| Compound | Case | Functional | Remark | Stable charge state in the p-type limit (E_F at the top of the 4H-SiC valence band) [e] | q at E_F = E_CBM (4H-SiC) [e] |
|---|---|---|---|---|---|
| C on Si's site with added F near the interface of SiO2 on the polar faces of 4H-SiC | 5.8 Å into the 4H-SiC from interface 1, the Si face, (0001), of 4H-SiC against SiO2 | r²SCAN | one site in one model; shallow levels aren't counted; includes a wider rearrangement of the stack | 3 | -1 |
| interstitial C defect in the near-interface region of an Al2O3/4H-SiC(0001) stack | 3.6 Å into the 4H-SiC from interface 2, the C face, (000-1), of 4H-SiC against Al2O3, bonded to 1 C + 3 Si at charge +2, bonded to 1 C + 3 Si at charge -2 | HISS | one site in one model; shallow levels aren't counted; includes a wider rearrangement of the stack | 2 | -2 |